According to HSE06, CdF6HgLi (P312, #149) has a maximum absolute local magnetic moment on Hg (atomic-sphere integration) of 0.34 Bohr magnetons and a maximum absolute local magnetic moment on F (atomic-sphere integration) of 0.19 Bohr magnetons. According to HSE06, Ba4O12Sn3V (I4/mmm, #139) has a maximum absolute local magnetic moment on V (atomic-sphere integration) of 0.81 Bohr magnetons. According to HSE06, KHgPd2F8 (P-1) has a maximum absolute local magnetic moment on Pd (atomic-sphere integration) of 0.31 Bohr magnetons. At the HSE06 level, ordered TiI2.5Br0.5 (Amm2, #38) shows a maximum absolute local magnetic moment on Ti (atomic-sphere integration) of 0.83 Bohr magnetons. At the HSE06 level, Cl14Cs6Mn3 (P3, #143) shows a maximum absolute local magnetic moment on Mn (atomic-sphere integration) of 4.33 Bohr magnetons. At the HSE06 level, Na2O9P2SrV (Pnma, #62) shows a maximum absolute local magnetic moment on V (atomic-sphere integration) of 0.73 Bohr magnetons and a maximum absolute local magnetic moment on O (atomic-sphere integration) of 0.11 Bohr magnetons. At the HSE06 level, Ca3Cr2O14Si4 (C2/c, #15) shows a maximum absolute local magnetic moment on Cr (atomic-sphere integration) of 2.37 Bohr magnetons. At the HSE06 level, AgC2Cs2O6 (C2/m, #12) shows a maximum absolute local magnetic moment on Ag (atomic-sphere integration) of 0.43 Bohr magnetons. At the HSE06 level, Na4Co3PaO8 (C2/m) shows a maximum absolute local magnetic moment on Co (atomic-sphere integration) of 2.99 Bohr magnetons and a maximum absolute local magnetic moment on O (atomic-sphere integration) of 0.13 Bohr magnetons. At the HSE06 level, AgAsF7 (Pnma, #62) shows a maximum absolute local magnetic moment on Ag (atomic-sphere integration) of 0.59 Bohr magnetons. According to HSE06, Y8Cu7MgO20 (P1) has a maximum absolute local magnetic moment on Cu (atomic-sphere integration) of 0.71 Bohr magnetons and a maximum absolute local magnetic moment on O (atomic-sphere integration) of 0.17 Bohr magnetons. At the HSE06 level, Cs2Cu3IrF12 (R-3m) shows a maximum absolute local magnetic moment on Cu (atomic-sphere integration) of 0.82 Bohr magnetons and a maximum absolute local magnetic moment on Ir (atomic-sphere integration) of 0.54 Bohr magnetons. At the HSE06 level, Ag2CsO6Se2 (P-1, #2) shows a maximum absolute local magnetic moment on Ag (atomic-sphere integration) of 0.22 Bohr magnetons and a maximum absolute local magnetic moment on O (atomic-sphere integration) of 0.16 Bohr magnetons. At the HSE06 level, AsCoLaO6 (C2, #5) shows a maximum absolute local magnetic moment on Co (atomic-sphere integration) of 0.92 Bohr magnetons. At the HSE06 level, F9MgNi2Tl3 (P-3m1, #164) shows a maximum absolute local magnetic moment on Ni (atomic-sphere integration) of 1.77 Bohr magnetons. According to HSE06, Cl2F2FeTl2 (C2/m, #12) has a maximum absolute local magnetic moment on Fe (atomic-sphere integration) of 3.37 Bohr magnetons. At the HSE06 level, barium cobalt vanadate (R-3, #148) shows a maximum absolute local magnetic moment on Co (atomic-sphere integration) of 2.60 Bohr magnetons. According to HSE06, F5GeKMn (C2/c, #15) has a maximum absolute local magnetic moment on Mn (atomic-sphere integration) of 4.27 Bohr magnetons. According to HSE06, AsNaO5Ru (C2/c, #15) has a maximum absolute local magnetic moment on Ru (atomic-sphere integration) of 0.92 Bohr magnetons. At the HSE06 level, CoPt(NH3)4(C2O4)2·4H2O (I222) shows a maximum absolute local magnetic moment on Co (atomic-sphere integration) of 2.62 Bohr magnetons. According to HSE06, C4H16Mn2N2O14P2 (P21/c) has a maximum absolute local magnetic moment on Mn (atomic-sphere integration) of 4.23 Bohr magnetons. At the HSE06 level, RbCoInCl6 (C2) shows a maximum absolute local magnetic moment on Co (atomic-sphere integration) of 2.69 Bohr magnetons. According to HSE06, CuMnO12V4 (C2, #5) has a maximum absolute local magnetic moment on Mn (atomic-sphere integration) of 4.04 Bohr magnetons, a maximum absolute local magnetic moment on Cu (atomic-sphere integration) of 0.79 Bohr magnetons and a maximum absolute local magnetic moment on V (atomic-sphere integration) of 0.11 Bohr magnetons. At the HSE06 level, Ba6Fe4O15Y2 (P2/c, #13) shows a maximum absolute local magnetic moment on Fe (atomic-sphere integration) of 3.78 Bohr magnetons and a maximum absolute local magnetic moment on O (atomic-sphere integration) of 0.20 Bohr magnetons. At the HSE06 level, GaAl2SnSe6 (C2/c) shows a maximum absolute local magnetic moment on Sn (atomic-sphere integration) of 0.17 Bohr magnetons and a maximum absolute local magnetic moment on Se (atomic-sphere integration) of 0.13 Bohr magnetons. According to HSE06, H3O5V2 (Cm, #8) has a maximum absolute local magnetic moment on V (atomic-sphere integration) of 1.40 Bohr magnetons and a maximum absolute local magnetic moment on O (atomic-sphere integration) of 0.19 Bohr magnetons. At the HSE06 level, Br8MnSn3 (R-3m, #166) shows a maximum absolute local magnetic moment on Mn (atomic-sphere integration) of 4.58 Bohr magnetons. At the HSE06 level, In2Pa2S5 (Cmce, #64) shows a maximum absolute local magnetic moment on Pa (atomic-sphere integration) of 0.84 Bohr magnetons. At the HSE06 level, Mn2O8Ra3 (R-3m, #166) shows a maximum absolute local magnetic moment on Mn (atomic-sphere integration) of 1.55 Bohr magnetons. According to HSE06, CuF6HRb (P1, #1) has a maximum absolute local magnetic moment on Cu (atomic-sphere integration) of 0.47 Bohr magnetons and a maximum absolute local magnetic moment on F (atomic-sphere integration) of 0.40 Bohr magnetons. At the HSE06 level, CoFe4O8Zn (F-43m, #216) shows a maximum absolute local magnetic moment on Fe (atomic-sphere integration) of 4.05 Bohr magnetons, a maximum absolute local magnetic moment on Co (atomic-sphere integration) of 2.46 Bohr magnetons and a maximum absolute local magnetic moment on O (atomic-sphere integration) of 0.30 Bohr magnetons. According to HSE06, CdCl2O2 (C2/m, #12) has a maximum absolute local magnetic moment on O (atomic-sphere integration) of 0.56 Bohr magnetons.